{"compound": "Sr2AuAl7 intermetallic", "space_group": "P4mm", "system": "(001)-oriented surface, terminated by half a layer of Sr, with Al beneath", "method": "r2SCAN meta-GGA", "workfunction [eV]": 2.60}
{"compound": "D023 Pd3In(001) surface", "system": "terminated by 2 Pd, with PdIn beneath", "method": "r2SCAN meta-GGA", "workfunction [eV]": 4.88}
{"compound": "gallium aluminum telluride (GaAl2Te3)", "space_group": "C2/m", "method": "r2SCAN+rVV10", "single-layer thickness (outermost atoms, center to center) [angstrom]": 5.52, "repeat distance per layer in the bulk [angstrom]": 7.67, "shortest interlayer contact [angstrom]": 4.05}
{"compound": "Bi4Ti3O12", "space_group": "Pc", "system": "interstitial Ti", "method": "r2SCAN with HSE06 band edges", "remark": "further charges may be stable", "ZPL for capture of a valence-band hole (initial charge state +3) [eV]": 2.90, "relaxation energy for hole capture in charge state +3 [eV]": 0.92, "mean phonon energy of the q → q + 1 hole-capture transition with q = +3 [meV]": 54, "classical activation energy for non-radiative capture of a hole by the defect with charge +3 [eV]": 1.07, "E_em (radiative h⁺ capture, initial charge +3) [eV]": 1.98, "emission FWHM at 300 K for hole capture in charge state +3 [eV]": 0.59}